r²SCAN+rVV10 shifted to the HSE06 gap gives VTe (P4/nmm) a refractive index in the long-wavelength limit of 3.63, a high-frequency dielectric constant of 13.3, an optical constant n at 589 nm of 5.16, a birefringence Δn at long wavelengths of 1.031, a double refraction for 589 nm light of 3.318 and an optical absorption edge at 1 μm⁻¹ (direct transitions only) of 0.96 eV.